Simulation summary

Compound; Space group; Theory; Remark; Result
InBSbAs; Pmm2, #25; sX-LDA; -; theoretical band gap 0.00 eV
PtHf2Se4Te2; Cm, #8; MS-B86bl; doubtful: it includes the strain energy of another functional's geometry; formation enthalpy -0.85 eV atom⁻¹
C3H9Br2IS; C2/c, #15; PET-MAD-S 1.6 (machine-learned potential); without LO-TO splitting; highest optical phonon frequency at Γ 3139 cm^-1
Ti3NbRu2; P4/mmm; r2SCAN-L; -; formation enthalpy -0.51 eV atom⁻¹